{"compound": "scheelite-type CaMoO4", "system": "native molybdenum interstitial", "method": "r2SCAN with HSE06 band edges", "remark": "further charges may be stable", "transition level above valence band (+4/+3) [eV]": 1.44, "transition level below conduction band (+4/+3) [eV]": 3.45, "transition level above valence band (+3/+2) [eV]": 2.05, "transition level below conduction band (+3/+2) [eV]": 2.83, "transition level above valence band (+2/+1) [eV]": 3.04, "transition level below conduction band (+2/+1) [eV]": 1.85}
{"compound": "dehydroxylated pyrophyllite (Al2Si4O11)", "space_group": "P-1", "system": "Cl on O's site, site 1a at 0 0 0", "method": "r2SCAN+rVV10 with HSE06 band edges", "remark": "further charges may be stable", "transition level above valence band (+1/-1) [eV]": 4.43, "transition level below conduction band (+1/-1) [eV]": 1.69}